Simulation summary

Crystal  Space group  Case  Method  Density of states within about 0.4 eV of the Fermi energy [states/eV per atom]
Hf₂MoN₃  P-6m2, hexagonal  oxygen incorporated on the nitrogen sublattice (site 3 of 3), 1 of 24 replaced  r²SCAN+SOC  0.498